Calculations on Ru-site W in amorphous Ru72B28 (averaged over sites) with PBEsol on r2SCAN geometries (remark: not checked against measurements; a learned potential made the glass; other atoms move most in some hops; sites were chosen for an easy hop of the host's atom) yield an Em (hop into adjacent Ru vacancy) of 0.65 eV.
Calculations on single W atom on freestanding 1H-WS2 monolayer with one S vacancy in the top S layer (at the saddle point for penetration through the sheet) with r2SCAN+rVV10 yield an atom height above the monolayer mid-plane of 0.33 angstrom, a Bader effective charge of W, positive for electron loss of 0.89 e, a m_Hirshfeld(W) of 0.00 Bohr magnetons, a total magnetic moment of 0 Bohr magnetons, a r_min(W–S) of 2.33 angstrom and a shortest W–W interatomic distance of 2.38 angstrom.